Calculated properties

Task: estimate the PBE+U result for VTiNi2O6 in R3.
Answer: magnetic moment 0.50 μB/atom